First-principles data

According to r²SCAN+rVV10, CoIn24As7Te24 (P1) has a crystallographic density D_x of 5.69 g/cm^3, a formation energy with respect to competing phases of 73 meV/atom and an atomisation energy per atom of 3.02 eV atom⁻¹.
According to r2SCAN, orthorhombic IrLa5Sb2 (Pnma) has a crystallographic density D_x of 7.43 g/cm^3, a formation energy with respect to competing phases of -30 meV/atom, an atomisation energy per atom of 5.08 eV atom⁻¹ and a DOS(E_F) of 0.70 per eV per atom.
According to r²SCAN+rVV10, cubic YbPb15Se16 (Im-3m) (no spin) has a crystallographic density D_x of 8.21 g/cm^3, an atomisation energy per atom of 3.64 eV atom⁻¹ and a DOS(E_F) of 0.154 per eV per atom.
At the r2SCAN level, CaY5Ag6 (Cmmm) shows a crystallographic density D_x of 6.55 g/cm^3, a formation energy with respect to competing phases of 4 meV/atom, an atomisation energy per atom of 3.65 eV atom⁻¹ and a DOS(E_F) of 0.60 per eV per atom.
At the r2SCAN level, monoclinic FeSc2Si2 (C2/m) shows a crystallographic density D_x of 4.07 g/cm^3, a formation energy with respect to competing phases of -6 meV/atom and a DOS(E_F) of 0.39 per eV per atom.
According to r2SCAN, monoclinic Ti2Ga2La8O19 (Pm) has a crystallographic density D_x of 5.54 g/cm^3, a formation energy with respect to competing phases of 52 meV/atom and an atomisation energy per atom of 6.65 eV atom⁻¹.
Experiment gives HgCu2SiTe4 (I-42m) a density of 6.5416 g/cm³ (tetragonal, calculated from X-ray cell). According to r²SCAN+rVV10, stannite HgCu2SiTe4 has a crystallographic density D_x of 6.53 g/cm^3, a formation energy with respect to competing phases of 0 meV/atom and an atomisation energy per atom of 3.11 eV atom⁻¹.
At the r²SCAN+rVV10 level, monoclinic Ba2GeSb2 (P21/c) shows a crystallographic density D_x of 5.41 g/cm^3, a formation energy with respect to competing phases of -4 meV/atom and an atomisation energy per atom of 3.80 eV atom⁻¹.
At the r2SCAN level, trigonal Y3C2 (P-3m1) shows a crystallographic density D_x of 4.54 g/cm^3, a formation energy with respect to competing phases of 10 meV/atom, an atomisation energy per atom of 5.94 eV atom⁻¹ and a DOS(E_F) of 0.32 per eV per atom.
According to r2SCAN, Y8N7 (Fm-3m) has a crystallographic density D_x of 5.69 g/cm^3, a formation energy with respect to competing phases of 20 meV/atom, an atomisation energy per atom of 6.25 eV atom⁻¹ and a DOS(E_F) of 0.16 per eV per atom.
At the r2SCAN level, orthorhombic AuZr3N (Cmcm) shows a crystallographic density D_x of 9.16 g/cm^3, a formation energy with respect to competing phases of -71 meV/atom, an atomisation energy per atom of 6.19 eV atom⁻¹ and a DOS(E_F) of 0.63 per eV per atom.
Experimentally, TiTe2 (P-3m1) has a density of 6.24 g/cm³ and a cohesive energy of 3.84 eV per atom (heats of formation). According to r2SCAN, 1T-TiTe2 has a crystallographic density D_x of 5.82 g/cm^3, a formation energy with respect to competing phases of -36 meV/atom, an atomisation energy per atom of 3.90 eV atom⁻¹ and a DOS(E_F) of 0.39 per eV per atom.
According to r2SCAN, BaZr5O11 (P21/c) has a crystallographic density D_x of 5.09 g/cm^3, a formation energy with respect to competing phases of 85 meV/atom and an atomisation energy per atom of 7.25 eV atom⁻¹.
At the r2SCAN level, hexagonal Nb3CrS6 (P6322) shows a crystallographic density D_x of 4.91 g/cm^3, a formation energy with respect to competing phases of -40 meV/atom, an atomisation energy per atom of 5.37 eV atom⁻¹ and a DOS(E_F) of 0.13 per eV per atom.
According to r2SCAN, tetragonal GaFe8 (I4/mmm) has a crystallographic density D_x of 7.97 g/cm^3, a formation energy with respect to competing phases of 18 meV/atom, an atomisation energy per atom of 4.50 eV atom⁻¹ and a DOS(E_F) of 0.54 per eV per atom.
At the vdW-DF-cx level, Pb3TeO6 (C2/m) shows a crystallographic density D_x of 9.02 g/cm^3.
At the r²SCAN+rVV10 level, LaAs2P3 (P21/m) shows a crystallographic density D_x of 4.82 g/cm^3, a formation energy with respect to competing phases of 6 meV/atom, an atomisation energy per atom of 4.17 eV atom⁻¹ and a DOS(E_F) of 0.03 per eV per atom.
According to r2SCAN, orthorhombic AlPt4Fe3 (Pmmm) has a crystallographic density D_x of 14.43 g/cm^3, a formation energy with respect to competing phases of 24 meV/atom, an atomisation energy per atom of 5.55 eV atom⁻¹ and a DOS(E_F) of 0.48 per eV per atom.
At the r2SCAN level, triclinic AuMgF5 (P-1) shows a crystallographic density D_x of 5.50 g/cm^3, a formation energy with respect to competing phases of 17 meV/atom and an atomisation energy per atom of 3.67 eV atom⁻¹.
According to r²SCAN+rVV10, orthorhombic InZnAgTe3 (C222) has a crystallographic density D_x of 5.88 g/cm^3, a formation energy with respect to competing phases of 14 meV/atom and an atomisation energy per atom of 2.88 eV atom⁻¹.
At the r²SCAN+rVV10 level, Sc2CdS4 thiospinel shows a crystallographic density D_x of 3.55 g/cm^3, a formation energy with respect to competing phases of -22 meV/atom and an atomisation energy per atom of 4.98 eV atom⁻¹.
When CrB2 (P6/mmm) is measured, the density is 5.16 g/cm³ (AlB2 type, X-ray). At the r2SCAN level, AlB2-type CrB2 (P6/mmm) shows a crystallographic density D_x of 5.21 g/cm^3, a formation energy with respect to competing phases of -12 meV/atom, an atomisation energy per atom of 5.64 eV atom⁻¹ and a DOS(E_F) of 0.37 per eV per atom.
According to r2SCAN, monoclinic AuAgO2 (P21/c) has a crystallographic density D_x of 9.67 g/cm^3, a formation energy with respect to competing phases of -45 meV/atom and an atomisation energy per atom of 3.22 eV atom⁻¹.
According to r2SCAN, orthorhombic Ga2NiHo (Cmcm) has a crystallographic density D_x of 8.98 g/cm^3, a formation energy with respect to competing phases of -34 meV/atom and a DOS(E_F) of 0.36 per eV per atom.